Simulation summary

| formula | space group | case | theory | remark | highest zone-center phonon [cm⁻¹] |
|---|---|---|---|---|---|
| InCd2AgS4 | I-42m, tetragonal | at 3 GPa | HSE06 | without LO-TO splitting | 334 |
| CrAuO2 | P6_3/mmc, hexagonal | - | MACE-MPA-0 (machine-learned potential) | not the ground state; without LO-TO splitting | 563 |
| Ge2S3 | R-3m, rhombohedral | - | r2SCAN+rVV10 | without LO-TO splitting | 354 |
| HfZr5Ga3N3 | Cm | - | r²SCAN | without LO-TO splitting | 526 |